DFT results

the gas-phase electron-impact dissociative ionization e + GeF(NH$_2$) → GeF⁺ + NH$_2$ + 2e was studied in CCSD(T)//ωB97X-D3(BJ) (remark: not checked against measurements), where its 0 K thermochemical threshold energy equals 11.40 eV.
Diethylzinc adsorbed on a full inhibitor layer of (dimethylamino)trimethylsilane (bound by SiMe3(NMe2) → SiC5H14N* + ½ H2; 2.0 per nm²) on bare Mo(110) (1.54 nm² cell, gas at 10 Pa) was studied in transition-state theory on r2SCAN+rVV10 (remark: not checked against measurements; the adsorbed precursor has a lower state, perhaps behind a barrier; the inhibitors move aside, over an unknown barrier; with estimated vibrations), where its log10 θ$_{eq}$ of the intact molecule at 250 °C, neglecting reactions equals -1.3.
The initial uptake of Mo(CO)6 after the inhibitor (dimethylamino)trimethylsilane (100 Pa; a layer with a one-molecule gap in each cell wherever it stays) on bare Mo(110) against amorphous Si$_3$N$_4$ having 4.3 NH$_2$ and 4.3 NH sites per nm² (precursor gas at 10 Pa) was studied in transition-state theory on rev-vdW-DF2//r2SCAN+rVV10 (no better than guessing on published processes) (remark: this method missed its lab check on sticking probabilities; first steps on ideal surfaces, not a film's selectivity; one patch of a glass that a learned potential made; the slab has a lower form; this approach missed its lab check on selectivity; uptake on Mo(110) may be too high), where its base-10 logarithm of the uptake rate on Mo(110) relative to Si$_3$N$_4$ at 150 °C equals 13.2, its base-10 logarithm of the uptake rate on Mo(110) relative to Si$_3$N$_4$ at 250 °C equals 11.5 and its base-10 logarithm of the uptake rate on Mo(110) relative to Si$_3$N$_4$ at 350 °C equals 10.3.
Within PBE0-D3(BJ)//ωB97X-D3(BJ), the complexed product pair [SiCl$_2$(NH$_2$)(CH$_2$CH$_2$CH$_3$)···SiCl(NH$_2$)$_3$] from the reaction of SiCl$_3$(CH$_2$CH$_2$CH$_3$) with Si(NH$_2$)$_4$ in the gas phase (singlet; second reactant: a molecular model of an amino group; surface modeled: silicon nitride) (remark: not checked against measurements) is found to have a relative enthalpy at 298 K (vs. separated reactants) of -47.2 kJ/mol.
Within r2SCAN+rVV10, interstitial ruthenium in monoclinic arsenic triselenide (remark: the spin is unsure; a lower state may be missing) is found to have a local magnetic moment on the Ru atom in charge state -1, within its PAW sphere of 0.48 Bohr magnetons.
Within CCSD(T) with measured sublimation enthalpies, the reaction Ir(acac)(CO)2(g) + N2H4(g) → Ir(s) + 1/2 C2H4(g) + 2 HCN(g) + 4 CO(g) + 7/2 H2(g) (acac: acetylacetonate) is found to have a ΔH$_{rxn}$(298 K) of 4.37 eV.
The complex formed by oxygen-site sulfur and oxygen-site carbon in monoclinic hafnium oxide (charge state +4, 3-fold coordinated O site, C1 symmetry) was studied in HSE06 at r2SCAN's lattice, where its average C–O bond length over 2 bonds to the defect C equals 1.308 angstrom.
Within a mean-field microkinetic model on rev-vdW-DF2 (worse than guessing on published processes), the thermal ALD recipe for Rh on Rh(111) (Rh(acac)3 dose, purge, B$_2$H$_6$ dose, purge) (doses: 10 Pa for 2 s then 100 Pa for 10 s, with 5 s purges, acac: acetylacetonate) (remark: this model missed its lab check; the model has no sink for the precursor's carbon, so any that stays limits growth; saturation is unsure, as dense layers rebuild the surface; no growth of Rh, with solid B favoured; that may be false, as this functional puts deposition too far uphill) is found to have a net growth per cycle of rhodium at a deposition temperature of 200 °C of 0.00 atoms/nm², a net growth per cycle of rhodium at a deposition temperature of 300 °C of 0.00 atoms/nm² and a net growth per cycle of rhodium at a deposition temperature of 400 °C of 0.00 atoms/nm².
Within scalar-relativistic Hartree-Fock, a pair of neutral Kr and I atoms in vacuum (ΔE = E$_{pair}$ − ΣE_atom, lowest electronic state identified) (remark: not checked against measurements) is found to have a potential energy of interaction with the atoms 3.5 Å apart of 0.110 eV.
Within transition-state theory on ωB97M-V//r2SCAN+rVV10 with a CCSD(T) cluster correction, the reaction N-H* + AlCl3 → N-AlCl2* + HCl (first ligand exchange) on β-Si$_3$N$_4$ (0001) surface with NH$_2$ and NH densities of 6.0 and 6.0 nm⁻², respectively (in-plane supercell area 1.50 nm²) (remark: r2SCAN+rVV10 missed its lab check on barriers; the products lie above the transition state; the saddle may be that of another motion) is found to have a log₁₀ of the first-order rate constant for reaction from the adsorbed state, in s⁻¹, at 100 °C of -4.6, a log₁₀ of the first-order rate constant for reaction from the adsorbed state, in s⁻¹, at 200 °C of -0.9, a log₁₀ of the first-order rate constant for reaction from the adsorbed state, in s⁻¹, at 300 °C of 1.6 and a log₁₀ of the first-order rate constant for reaction from the adsorbed state, in s⁻¹, at 400 °C of 3.3.
Within PBEsol ΔSCF on r2SCAN geometries, aluminum-site vanadium in α-alumina (charge +2, atom: Al with 6 O at 1.81 to 2.09 Å, 2.9 Å from the defect) (remark: such values missed their lab check, which had only other elements) is found to have an Al 2p core-level shift relative to the perfect crystal of 0.84 eV.
Within r2SCAN-D4/SMD//B3LYP-D4, the aqueous oxidation of the Ge-Ge bond of GeH3-GeH3 (a cluster model of germanium) by peracetic acid (oxidation in a single elementary step, 1 molar etchant, 3 more waters included explicitly) (remark: this method missed its lab check; B3LYP-D4 and ωB97M-V disagree, so the saddle may be misplaced; ωB97M-V's barriers for Ge and SiGe are far above those from measured etch rates) is found to have a Gibbs free energy of activation ΔG‡ at 25 °C for the greatest climb from the reactants or any previously reached minimum of 96.2 kJ/mol and a log10 of the Eyring rate constant per bond (s⁻¹) at 25 °C and 1 M etchant of -4.1.